DFT results

Compound & Space group & Case & Method & Remark & Result \\
\hline
hafnium oxide (HfO2) & Pca21 & Ti_Hf-Al_Hf associate, charge 0, spin 1/2, about C1 symmetry, nucleus: Ti with 7 O at 1.84 to 2.70 Å, part of the defect, 2.7 Å from the atom with the most spin & r2SCAN on HSE06 geometries & a lower, rearranged state exists; the electron may be partly the host's own & net spin on the atom (in its Voronoi cell) -0.006 electrons \\
amorphous In-Ga-Zn oxide (In:Ga:Zn = 1:3:6) & - & In atom (bonded to 6 O; 3.61 Å from the defect) at an O vacancy (charge +2; the missing O was bonded to 1 Ga and 3 Zn; nearest metals Zn at 1.7 Å, Ga at 2.3 Å, Ga at 2.6 Å, Zn at 2.8 Å and Zn at 2.8 Å) & LAK on r2SCAN geometries & such values missed their lab check, which had only other elements; a learned potential made the glass; includes a lasting rearrangement of the glass & quadrupole coupling C_Q of ¹¹⁵In 231 MHz \\
CF2C(O)CHC(CF)O adsorbed on Al/Cu-terminated η2-CuAl (001) (b < c < a axis convention) & - & - & RPBE//rev-vdW-DF2 & the same calculation in rev-vdW-DF2 missed its lab check & formation energy (against H2O(g), CH4(g), HF(g) and H2(g)) 10.06 eV \\
reaction AlH3(N(CH3)3)* → AlH3* + N(CH3)3* on Al-terminated γ-TiAl(110) precovered with 7.3 Br per nm² & - & periodic surface cell of 1.37 square nanometres & rev-vdW-DF2 & the layer has a lower arrangement that the search missed; the barrier may be too high, as the path starts above the reactants' lowest state; the saddle has no imaginary mode on a rigid slab; the surface itself rearranges; counts from the reactant's rearranged layer; the top may be too high, as its layer is in a higher form than the reactant's; may include a further rebuilding of the surface & Al-N distance in the transition state (breaking bond) 3.38 Å; net Bader charge on the adsorbate in the transition state -0.88 e; zero-point correction to the forward barrier -0.08 eV \\
amorphous In-Zn-O with In:Zn = 2:1 & - & O atom (bonded to 3 In at 2.13 to 2.18 Å), defect-free, melt-quenched sample 3 & r2SCAN & such values missed their lab check; a learned potential made the glass & quadrupole coupling C_Q of ¹⁷O 3.36 MHz; field-gradient asymmetry η 0.79 \\
trimolybdenum silicide (Mo3Si) & Pm-3n & point defect Os_Si, chemical-potential range limited by precipitation of the pure elements or by vacancies forming spontaneously, without other compounds as competing phases & PBEsol on r2SCAN geometries & not checked against measurements & solution energy (Mo-rich, Os from bulk Os) 0.53 eV; solution energy (Si-rich, Os from bulk Os) 2.01 eV \\
Si4O5N2/Si(001) interface & - & Si atom (bonded to 3 Si at 2.37 to 2.44 Å; 3.2 Å from the defect's centre; 0.8 Å into the Si from the interface) at an O vacancy with added H (charge -1; 2.1 Å into the amorphous Si4O5N2 from the interface) in a stack & r2SCAN ΔSCF on HSE06 geometries & atoms' shifts narrowly missed their lab check; one small model of the interface; the frozen core made Si's shifts 12% too large in test molecules & core-level Si 2p binding-energy shift (relative to the mean line inside the Si without the defect) -1.33 eV \\
amorphous Ga2O3 (a-Ga2O3) & - & O atom (bonded to 3 Ga; 2.86 Å from the defect) at interstitial H (charge -1; as a hydroxyl; nearest metals Ga at 2.4 Å, Ga at 2.6 Å, Ga at 3.0 Å, Ga at 3.4 Å and Ga at 3.4 Å) & r2SCAN & such values missed their lab check; a learned potential made the glass; metals trap two of the electrons; includes a lasting rearrangement of the glass & quadrupole coupling C_Q of ¹⁷O 6.35 MHz; field-gradient asymmetry η 0.32 \\
free-standing (001) slab of tetragonal (P42/nmc) Hf0.5Zr0.5O2 with 8 cation layers & - & Miller indices referred to a 3.6 × 3.6 × 5.2 Å cell, alternating Hf and Zr planes, 2 H2O adsorbed per 26 Å² cell on each surface & r2SCAN+rVV10 & the same calculation in HSE06 missed its lab check; it may have no barrier to the lower form; sensitive to the arrangement of H; only metastable; the k-mesh can miss a band edge & ionisation energy (from the bulk band edge, face with the higher vacuum level) 6.23 eV; ionisation energy (from the bulk band edge, face with the lower vacuum level) 5.41 eV \\
substitutional Sn at the Ti site 2.8 Å below the Si/Ti-terminated C54-TiSi2(131) surface & - & c > b > a cell setting & rev-vdW-DF2 & this method missed its lab check on pure metals & substitution energy (Sn taken from solid α-Sn, Ti returned to solid Ti) 4.15 eV; segregation energy (from the like site 4.6 Å deep, negative if this site is favored) 0.06 eV \\
nucleophilic cleavage by F⁻ of the Si–N bond in the SiF3-NHSi(OH)3 cluster model of Si3N4 in aqueous media & - & explicit solvation by 3 further H2O, 1 mol dm⁻³ etchant, by an associative mechanism & r2SCAN-D4/SMD//B3LYP-D4 & this method missed its lab check & Gibbs energy of the third intermediate relative to the separated reactants (adduct, 25 °C) -64.6 kJ/mol; Gibbs energy of the fourth transition state relative to the separated reactants (Si-N breaks, 25 °C) -47.5 kJ/mol; Gibbs energy of the product complex relative to the separated reactants (25 °C) -64.8 kJ/mol \\
Hf0.5Zr0.5O2 in the tetragonal P42/nmc structure with Ho replacing 12.5% of the cations, charge-balanced by vacancies on 3.12% of the O sites & - & relaxed lattice parameters and positions (zero stress), one Hf14Zr14Ho4O62 SQS, no configurational averaging & PBEsol & not checked against measurements; the tetragonal cell is distorted, and is tetragonal only on average & mean optical permittivity 5.23 \\
a-In–Ga–Zn–O with cation ratio In:Ga:Zn = 3:1:1 & - & Zn atom (bonded to 4 O; 2.89 Å from the defect) at an O vacancy (charge 0; the missing O was bonded to 3 In and 1 Zn; nearest metals In at 2.0 Å, In at 2.1 Å, Zn at 2.5 Å, In at 2.7 Å and Zn at 2.9 Å) & r2SCAN & such values missed their lab check; a learned potential made the glass; it may ionize in a larger cell; the sign means little, as η is near 1 & quadrupole coupling C_Q of ⁶⁷Zn 20.6 MHz; field-gradient asymmetry η 0.93 \\
amorphous Al2O3 film on amorphous InGa3Zn2O8 & - & O atom (bonded to 1 Al at 1.81 Å, 1 Ga at 1.82 Å and 1 In at 2.24 Å; 1.9 Å from the defect's centre; 0.6 Å into the amorphous InGa3Zn2O8 from the interface) at an O vacancy (charge +2; 0.2 Å into the amorphous InGa3Zn2O8 from the interface) in a stack & PBEsol ΔSCF on HSE06 geometries & atoms' shifts narrowly missed their lab check; one small model of the interface; includes a wider rearrangement of the stack & core-level O 1s binding-energy shift (relative to the same atom without the defect) 0.19 eV; initial-state part of the O 1s shift (relative to the same atom without the defect) 0.01 eV; final-state (screening) part of the O 1s shift (relative to the same atom without the defect) 0.18 eV \\
reaction ScCp2Cl(g) + 5/2 SiH3N(CH3)2(g) → ScSi(s) + 25/4 C2H4(g) + SiH3Cl(g) + 5/2 HCN(g) + 1/2 SiH4(g) & - & - & ωB97M-V with measured sublimation enthalpies and rev-vdW-DF2's formation energy of the solid & this method missed its lab check & reaction enthalpy at 298 K 7.46 eV \\
O vacancy near the amorphous Y2O3/amorphous SiO2 interface & - & distance to interface 1 = 0.7 Å, in a-Y2O3, nearest neighbors 1 × Si, 3 × Y & HSE06 & one site in one model; a nearby site is lower; a lower state of another sort isn't counted; this method missed its lab check & vertical level above valence band of amorphous Y2O3 (charge +1 to 0) 3.94 eV; relaxation energy after the vertical transition (charge +1 to 0) 1.58 eV; vertical level above valence band of amorphous Y2O3 (charge 0 to +1) 0.87 eV; relaxation energy after the vertical transition (charge 0 to +1) 1.49 eV; mass-weighted displacement ΔQ between the charge states (+1/0) 4.0 amu^½ Å \\
amorphous SiC:H with a hydrogen content of 42 at.% (simulation cell Si40C44H60) & - & reaction Si-Si + H2S → Si-SH + H-Si of one molecule with one Si-Si bond, averaged over 3 representative bonds & PBE0-D3(BJ) on r2SCAN+rVV10 geometries & barely checked against measurements; the glass is a bond-switching model; probably about 0.2 eV too low, to judge by coupled cluster on molecules; many such bonds gave no path & transition-state energy (relative to the free gas and the empty glass) 2.55 eV; activation barrier (from the molecule's lowest state beside the bond) 1.88 eV \\
hexagonal lanthanum oxide & - & point defect C_La, net spin moment: 1 μB for charge -2, 2 μB for charge -3, metastable defect configuration for charge -2 & HISS & one charge is never the lowest (negative U); the same atoms are lower as another defect; the carrier changes its orbital on the way; one vibration describes it poorly; the host also self-traps holes; such barriers missed their lab check, and real ones can be far lower & Marcus capture barrier (hole capture at charge -3) 1.34 eV \\
the reaction Ru(CO)5* → Ru(CO)4* + CO* on Al-terminated RuAl(100) precovered with 14.9 Al per nm² & - & 1.61 nm² cell & optB88-vdW//rev-vdW-DF2 & the same calculation in rev-vdW-DF2 missed its lab check on clean surfaces' barriers; the surface itself rearranges; the layer is metastable; further bonds break past the saddle & energy of the transition state relative to the gas-phase reactant -2.44 eV; energy of the transition state less that on the clean surface, both relative to the gas -0.42 eV \\
(La, V) co-doped monoclinic ZrO2 (P21/c) with 9.38% La and 9.38% V on the cation sites & - & relaxed lattice parameters and positions (zero stress), one Zr26La3V3O64 SQS, no configurational averaging & r2SCAN+rVV10 & - & density 5.729 g/cm³; effective polar phonon frequency 301 cm-1 \\
SiO2/Si(001) interface & - & Si atom (bonded to 1 O at 1.68 Å and 3 Si at 2.34 to 2.35 Å; 2.0 Å from the defect's centre; 0.7 Å into the Si from the interface) at a regular Si-Si bond with added H (charge +1; 0.1 Å into the Si from the interface) in a stack & PBEsol ΔSCF on HSE06 geometries & atoms' shifts narrowly missed their lab check; one small model of the interface; the passivant doesn't stay bonded at the defect; the named bond stays whole, and another breaks; the frozen core made Si's shifts 12% too large in test molecules & core-level Si 2p binding-energy shift (relative to the same atom without the defect) 0.37 eV; initial-state part of the Si 2p shift (relative to the same atom without the defect) 0.40 eV; final-state (screening) part of the Si 2p shift (relative to the same atom without the defect) -0.03 eV \\
reaction Zr(CH3)* → Zr* + CH3* on Al-terminated D023-ZrAl3(110) & - & - & rev-vdW-DF2 & the saddle has no imaginary mode on a rigid slab & Zr-C distance in the transition state (breaking bond) 4.23 Å; net Bader charge on the adsorbate in the transition state -0.19 e; zero-point correction to the forward barrier 0.05 eV \\
SiClI(ads) → SiI(ads) + Cl(ads) on CoSi2(110) with mixed Co/Si termination & - & - & optB88-vdW//rev-vdW-DF2 & the same calculation in rev-vdW-DF2 missed its lab check; the barrier may be too low, as DFT didn't follow the whole path & activation barrier from the adsorbed reactant 0.44 eV \\
the reaction Rh(Me-amd)(CO)2* → Rh(CO)2* + Me-amd* on Rh(111) precovered with 1.9 Me-amd per nm² & - & 1.57 nm² cell, Me-amd: N,N'-dimethylacetamidinate & optB88-vdW//rev-vdW-DF2 & the same calculation in rev-vdW-DF2 missed its lab check on clean surfaces' barriers; the saddle has no imaginary mode on a rigid slab; the saddle is mainly another motion than the bond's breaking & activation barrier from the adsorbed reactant 0.05 eV; energy of the transition state relative to the gas-phase reactant -3.38 eV \\